DFT results

Crystal	System	Functional	Remark	Sole stable charge state within the In0.5Ga0.5As band gap [e]
a Ga dangling bond (backed by three As) with added H near the interface of Al2O3 on In0.5Ga0.5As(110)	0.8 Å into the In0.5Ga0.5As from interface 2, the lower (110) face of In0.5Ga0.5As against Al2O3	r2SCAN	one site in one model; shallow levels aren't counted; a lower structure may be missing	0.00